Within AM05, ordered ZnS0.25Se0.5Te0.25 (space group R3m) is found to have a mean electron mass of 0.10 electron masses.
Ca4N2HI (space group R-3m) was studied in TASK, where its mean electron mass equals 0.75 electron masses.
MgBiSe2Br (space group C2/m) was studied in mTASK, where its mean electron mass equals 0.41 electron masses.
Within DFT (r2SCAN), Cs3RbAuBr3 (space group Amm2) (remark: doubtful) is found to have a mean electron mass of 1.18 electron masses.
potassium nitrate-III was studied in DFT (LDA), where its mean electron mass equals 2.80 electron masses.
Tl4H2SeSBr2 (space group Pm) was studied in DFT (LDA), where its mean electron mass equals 0.24 electron masses.
Within MS1, Na3F2Cl (space group P-3m1) is found to have a mean electron mass of 0.55 electron masses.
Sc3Ga2Al2N7 (space group R-3m) was studied in TASK, where its mean electron mass equals 0.44 electron masses.
Within DFT-PBEsol, ordered In0.2Ga0.6Al0.2N (space group R3m) is found to have a mean electron mass of 0.14 electron masses.
Within DFT (LDA), GaZrCN (space group R3m) (remark: doubtful) is found to have a mean electron mass of 0.73 electron masses.
KIrS2 (space group R-3m) was studied in WC, where its mean electron mass equals 0.38 electron masses.
ordered Hg0.125Zn0.875S0.75Se0.25 (space group P3m1) was studied in DFT (r2SCAN), where its mean electron mass equals 0.20 electron masses.